DFT results

| crystal | space group | system | functional | remark | result |
|---|---|---|---|---|---|
| ZnGaInO$_{4}$ | P2/m | Sn–Zn defect pair (Sn$_{In}$–Zn$_{Ga}$), Ga and Zn ordered in rows, charge 0, on the In site with 6 O at 2.17 to 2.23 Å, atom: Zn with 5 O at 1.97 to 2.29 Å, part of the defect | HSE06 ΔSCF on r2SCAN geometries | such values missed their lab check, which had only other elements | ΔBE(Zn 2p) vs. defect-free bulk -0.27 eV |
| amorphous In-Zn oxide (In:Zn = 1:3) | - | Zn atom (neighbours O at 2.00, 2.02, 2.12 and 2.39 Å; H at 1.62 Å; nearest metal Zn at 2.81 Å; 1.62 Å from the defect) at an O vacancy holding two H (charge 0; as two H on metals; the missing O was bonded to 1 In and 3 Zn; nearest metals Zn at 2.1 Å, Zn at 2.1 Å, Zn at 2.3 Å, In at 2.3 Å and Zn at 3.2 Å) | r2SCAN ΔSCF | not checked against measurements; a learned potential made the glass | Zn 2p XPS binding energy shift vs. the mean over Zn atoms in the defect-free film 0.33 eV |
| amorphous In-Ga-Zn oxide (In:Ga:Zn = 4:2:3) | - | Zn atom (with a share of the trapped electrons; neighbours O at 1.92, 2.01 and 2.09 Å; nearest metal In at 2.65 Å; 4.87 Å from the defect) at interstitial H (charge -1; as a hydroxyl; nearest metals In at 2.6 Å, In at 2.8 Å, Zn at 2.8 Å, In at 2.9 Å and Zn at 3.0 Å) | r2SCAN ΔSCF | not checked against measurements; a learned potential made the glass; it may ionize in a larger cell; metals trap two of the electrons, and in HSE06 such forms are almost never as stable as charge +1; without the cell's charged background, about 0.2 eV higher per unit of positive charge | Zn 2p XPS binding energy shift vs. the mean over Zn atoms in the defect-free film -0.18 eV |
| amorphous In-Ga-Zn oxide (In:Ga:Zn = 1:3:2) | - | Zn atom (neighbours O at 1.84, 1.86 and 2.16 Å; nearest metal Ga at 2.82 Å; 2.75 Å from the defect) at an O vacancy (charge +2; the missing O was bonded to 2 In and 2 Zn; nearest metals In at 2.0 Å, In at 2.2 Å, Zn at 2.7 Å, Zn at 3.2 Å and Zn at 3.7 Å) | HSE06 ΔSCF on r2SCAN geometries | not checked against measurements; a learned potential made the glass; without the cell's charged background, about 0.2 eV higher per unit of positive charge | Zn 2p XPS binding energy shift vs. the mean over Zn atoms in the defect-free film 1.27 eV |